Calculated properties

reaction Ru(PhEt)(chd)* → Ru(chd)* + PhEt* on Ru(0001) precovered with 5.0 O per nm², 1.59 nm² cell, PhEt: ethylbenzene, chd: 1,3-cyclohexadiene
functional: rev-vdW-DF2
remark: this method missed its lab check on clean surfaces' barriers; DFT didn't follow the whole path; the saddle is mainly another motion than the bond's breaking
transition-state energy relative to the adsorbed reactant: 1.10 eV